Computed values

Crystal, Symmetry, Case, Theory, Remark, Result
monoclinic Ga4NP2As, Cm, +2.4% (001) biaxial strain, GFN1-xTB (tight binding), -, "energy relative to the unstrained cell 8.571 meV/atom; mean in-plane stress, positive in tension 2.758 GPa"
ZnTa2O6, C2/m, on the lattice of CdTa2O6, PBEsol, -, lowest optical phonon at the zone centre (negative if imaginary) -121.5 cm⁻¹; mean electronic relative permittivity 4.546; long-wavelength refractive index (mean over directions) 2.132
NbNi2, Immm, +2.4% biaxial strain in the (001) plane, LDA+SOC, -, calculated band gap 0.00 eV
orthorhombic Si6C3Sn2Ge, Fmm2, -, r2SCAN, -, density 3.992 g/cm³; mean distance to the nearest neighbour 1.983 Å; lattice constant a 8.925 Å; lattice constant b 10.86 Å; lattice constant c 8.831 Å; mean distance from Sn to its 2 nearest neighbours 2.232 Å
Cu3Au-type NbIr3, -, -, r²SCAN+D3(BJ)-ATM, -, density of states within about 0.4 eV of the Fermi level 0.375 states/eV per atom
La2SeSO6Cl2, Pm, -, MACE-MPA-0+D3(BJ) (machine-learned potential), -, bulk modulus 39 GPa
tetragonal In2B2P3As, P-4m2, -, HSE06, -, formation energy 0.03 eV/atom
rhombohedral Cd5S2Se3, R3m, -0.5% (0001) biaxial strain, HSE06, -, calculated band gap 1.53 eV
rhombohedral LaAuO2, R-3m, -, PBEsol+D3(BJ), -, volume 18.6 Å³/atom
YIn4N5, I-4m2, -, r2SCAN, -, volume 16.1 Å³/atom
HfWPt4, Pmmm, -, rev-vdW-DF2, doubtful: it includes the strain energy of another functional's geometry, formation energy -0.67 eV/atom
rhombohedral NaGeAs, R3m, cell parameters taken from NaGeP, HSE06, -, calculated smallest direct gap 2.237 eV
monoclinic Rb2AuLiSe2, C2/m, -, HSE06, -, calculated smallest direct gap 2.827 eV; hole mass (harmonic mean over directions) 1.239 m_e
orthorhombic Li3Sc3Ag3Al2Ga, Imm2, -, r2SCAN, without LO-TO splitting, highest zone-center phonon frequency 398 cm-1
AlIn2GaS2Se4, P1, -, r2SCAN, -, calculated band gap 1.67 eV
BaSr2Tl3Sn3H3, R3, -, MS0, doubtful: it includes the strain energy of another functional's geometry, formation energy -0.40 eV/atom
Rb2SrOsO6, Fm-3m, -, PBEsol, -, volume 16.0 Å³/atom
tetragonal TaMo4, I4/m, +1.2% (001) biaxial strain, EAM (force field), without LO-TO splitting, highest zone-center phonon frequency 245 cm-1
Sr2TiAlO6, Fm-3m, -, HSE06, -, volume 11.4 Å³/atom
SrCaMgS3, C2/c, -, PET-OMat-S (machine-learned potential), -, formation energy -1.85 eV/atom
trigonal InGaAl4N6, P3m1, -, PBEsol, -, formation energy -1.02 eV/atom
tetragonal Tl2PtBr5Cl, I4mm, -, HSE06, -, calculated smallest direct gap 2.175 eV
tetragonal Ti2InGa, P4/mmm, -, WC, without LO-TO splitting, highest zone-center phonon frequency 273 cm-1
tetragonal Sc3Ni2Zn, P4/mmm, cell parameters taken from Sc3Pd2Zn, HSE06, -, calculated band gap 0.00 eV
rhombohedral Ga3AlBAs5, R3m, -, TASK, -, calculated band gap 0.51 eV
orthorhombic MgCuAl, Imma, -, r²SCAN+D3(BJ)-ATM, -, volume 15.3 Å³/atom
WAgGa, P4/nmm, -, HSE12, -, calculated band gap 0.00 eV
monoclinic VCl2, C2/m, -, PBEsol+SOC, -, "largest spin moment on one atom 2.499 μB; largest orbital moment on one atom, in size 0.030 μB"
trigonal SrMg2P2, P-3m1, uniaxial [0001] strain of +1.6%, PBEsol, without LO-TO splitting, highest zone-center phonon frequency 313 cm-1
NbSi4C5, P3m1, -, GFN1-xTB (tight binding), -, lowest optical phonon at the zone centre (negative if imaginary) 79.58 cm⁻¹
monoclinic Sr6InGa2Si3, C2, -, MACE-MPA-0 (machine-learned potential), -, formation energy -0.44 eV/atom
Cs4AuBr3, Cmmm, -, LDA, -, formation energy -1.55 eV/atom